Formula; System; Method; Remark; Result
amorphous SiO2 with 4.1 OH per nm²; reaction O-H* + AlCl3 → O-AlCl2* + HCl (first ligand exchange), 1.45 nm² cell; HSE06-D3(BJ)//r²SCAN+rVV10; "r2SCAN+rVV10 missed its lab check on barriers; a lower path may exist; one patch of a glass that a learned potential made"; "activation energy with respect to the adsorbed reactant 0.80 eV; energy of the transition state above the separated reactants -1.13 eV; backward barrier from the adsorbed products 0.08 eV; max(Ej − Ei) over all states i and later states j of the reaction path, including the desorbed state 1.01 eV"
hydrogen-passivated Si(100)-2×1 surface with one hydrogen atom on each dimer atom; "etch step (*Si)2(*SiH)SiH + HCl(g) → (*Si)(*SiH)SiHCl + *SiH (HCl breaking the Si-Si back bond; biaxially strained by +2%), 1.23 nm² supercell"; r²SCAN+rVV10; this method missed its lab check on barriers; "reaction barrier measured from the adsorbed initial state 1.26 eV; ΔETS vs. isolated reactants 1.07 eV; reverse activation barrier 1.38 eV; effective activation energy Ea,eff (greatest rise from any state to any later state) 1.26 eV"